* Pb6Bi2Po2S7 in R-3m: r2SCAN+rVV10 shortest Pb–S bond length 2.97 Å, shortest Bi–S bond length 3.01 Å, shortest Bi–Po bond length 3.09 Å
* cobalt monoboride in Cmcm: r2SCAN first-neighbor distance r(B–B) 1.83 Å, shortest Co–B bond length 2.05 Å
* C6H16Cu2F4N2O6P2 in P21/c: r2SCAN+rVV10 shortest N–H bond length 1.03 Å, shortest H–C bond length 1.09 Å, shortest P–O bond length 1.51 Å, shortest P–F bond length 1.58 Å, shortest H–F bond length 1.66 Å, shortest Cu–F bond length 1.91 Å
* Nb2VIr in P42/mmc: r2SCAN first-neighbor distance r(Nb–Nb) 2.50 Å, first-neighbor distance r(V–V) 2.51 Å, shortest Nb–Ir bond length 2.80 Å
* Y6Mg5Ga in Cmmm: r2SCAN shortest Y–Ga bond length 3.15 Å, shortest Y–Mg bond length 3.21 Å
* Au2Zn2Bi in I4/mmm: r2SCAN shortest Au–Zn bond length 2.62 Å, shortest Au–Bi bond length 3.12 Å
* BaSr2F8 in Cm: r2SCAN first-neighbor distance r(F–F) 1.95 Å, shortest Sr–F bond length 2.37 Å, shortest Ba–F bond length 2.65 Å
* Ca2MgZn2 in Cmmm: r2SCAN first-neighbor distance r(Zn–Zn) 2.59 Å, shortest Mg–Zn bond length 2.97 Å, shortest Ca–Zn bond length 3.12 Å
* YScOSe2 in P4/nmm: r2SCAN shortest Y–O bond length 2.23 Å, shortest Sc–Se bond length 2.46 Å
* FrTiVF6 in Imma: r2SCAN+U shortest Ti–F bond length 1.96 Å, shortest V–F bond length 2.05 Å, shortest Fr–F bond length 3.11 Å
* Y3AuIn3 in C2/m: r2SCAN shortest Au–In bond length 2.73 Å, first-neighbor distance r(In–In) 2.87 Å, shortest Y–In bond length 3.13 Å, shortest Y–Au bond length 3.15 Å
* HoYCu2O4 in P-3m1: r2SCAN shortest Cu–O bond length 1.81 Å, shortest Ho–O bond length 2.27 Å, shortest Y–O bond length 2.28 Å
* BPI3Br3 in Pnma: r2SCAN+rVV10 shortest B–Br bond length 1.99 Å, shortest B–P bond length 2.01 Å, shortest P–I bond length 2.41 Å
* CuZnGaF6 in P-31c: r2SCAN shortest Ga–F bond length 1.90 Å, shortest Zn–F bond length 2.04 Å, shortest Cu–F bond length 2.25 Å
* KCe2Se4 in Imma: r2SCAN+rVV10 shortest Ce–Se bond length 2.91 Å, shortest K–Se bond length 3.22 Å
* BaNi2Al in Pmmn: r2SCAN shortest Ni–Al bond length 2.42 Å, shortest Ba–Ni bond length 3.05 Å